First-principles data

Within r²SCAN+U, Rb2LiTiF6 (Immm) is found to have a total magnetic moment per atom of 0.10 μ_B/atom. Within r2SCAN meta-GGA, monoclinic Co2 La2 N1 P2 (#12) is found to have a total magnetic moment per atom of 0.38 μ_B/atom. Within r²SCAN+U, inverse spinel magnesium ferrite (#91) is found to have a total magnetic moment per atom of 0.00 μ_B/atom. As measured, MgFe2O4 (spinel, Fd-3m) has a saturation moment per atom of 0.157 μB. monoclinic Cu1 Ge1 O6 Te1 (#15) was studied in r2SCAN meta-GGA, where its total magnetic moment per atom equals 0.00 μ_B/atom.